Computed values

AgSbS (Pnma, No. 62)
functional: r2SCAN
bulk modulus (K): 46 GPa
shear modulus G: 12 GPa
Young's modulus of elasticity: 33.3 GPa